Q: What does r²SCAN+rVV10 give for the CrB-type ThPt(010) surface?
A: The surface energy σ is 1.42 J m⁻².

Q: What does r²SCAN, with faces that a learned potential relaxed and DFT didn't give for BaYF5 (space group #15)?
A: The 5 nm particle formation energy from slabs optimized with a machine learning potential rather than DFT is -4.310 eV/atom.

Q: What does DD-RSH-CAM with spin-orbit coupling give for MgIBr (space group #164)?
A: The computed bandgap is 5.06 eV.

Q: What does r²SCAN give for thallium bismuth telluride (space group #166)?
A: The magnetization M is 0.00 μB/atom.

Q: What does DD-r²SCANH with spin-orbit coupling give for Cs2GeI4 (space group I4/mmm)?
A: The DD-r²SCANH Eg(min. direct) − Eg(fundamental) is 0.00 eV.

Q: What does DD-RSH-CAM give for KLiSb2O6 (space group #146)?
A: The computed fundamental gap at the DD-RSH-CAM level is 3.97 eV.

Q: What does r²SCAN give for the LaLuAg2(110) surface (space group #225)?
A: The surface energy σ is 0.93 J m⁻².

Q: What does r²SCAN+U, at the ground state's structure give for K4NaAlO4 (space group #23)?
A: The Eu²⁺ 5d level depth below the CBM (est.) is 0.96 eV.

Task: estimate the r²SCAN result for the Y2NiRu(111) surface (space group #225).
Answer: work function φ 3.14 eV

Q: What does r²SCAN give for PrGaGe (space group I41md)?
A: The heat of formation is -0.82 eV/atom.

Task: estimate the r²SCAN result for AlN grown in a hydrogen ambient (10^0 bar, 1100 °C, anion share 1) with Mg at a doping level of 10^17.9 cm⁻³ (remark: hydrogen from H2 or its compound with the anion, whichever gives it the lower chemical potential).
Answer: position of the Fermi level at 300 K 0.212 eV, thermal ionisation energy of the acceptor 0.309 eV and decimal logarithm of the compensation charge density in cm⁻³ 14.19

Experimentally, CdGa2Se2S2 (phase not stated) has a band gap of 2.67 eV (300 K, direct, absorption).
Q: What does HSE06+D3 give for CdGa2Se2S2 (space group #4)?
A: The computed bandgap is 2.88 eV.